Computed values

- Σ5 (310)[001] symmetric tilt coincidence-site-lattice boundary in CsCl-type NiAl with Zn occupying the Al site, 1 solute atom per 0.78 nm²: DFT (PBEsol) (remark: not checked against measurements) segregation energy from a substitutional site in bulk NiAl (negative if bound) (most stable site) -0.31 eV